Computed values

RPBE//rev-vdW-DF2 run on SiH3SiHSiH3(ads) on TaSi2(10-12) with Si termination (remark: the same calculation in rev-vdW-DF2 missed its lab check; an adsorbate has partly split; some starts fell apart, so it may be short-lived) finished: formation energy (against SiH4(g) and H2(g)) = -0.20 eV